Simulation summary

Formula; Space group; System; Functional; Remark; Result
Co3PtSi4; R3, #146; -; PET-OMat-S (machine-learned potential); -; formation enthalpy -0.52 eV atom⁻¹
Rh3Zn2Sb; P-3m1, #164; -; HSE; without LO-TO splitting; highest Γ-point phonon frequency 206 cm⁻¹
RuPb2; I4/mcm, #140; at 1.5 GPa; GGA-PBEsol; -; mean density of states in a window of roughly ±0.2 eV centred on EF 0.865 states/eV per atom
SnGe4Se2Te3; Cm, #8; -; TASK; -; hole effective mass mh* harmonically averaged over directions 0.063 m_e